Computed values

Calculations on a defect pair of sulfur substituting for carbon and gallium substituting for silicon in 4H-SiC with HSE06 (remark: shallow levels aren't counted) yield a highest thermodynamically stable charge state of 1 e and a lowest stable q of 0 e.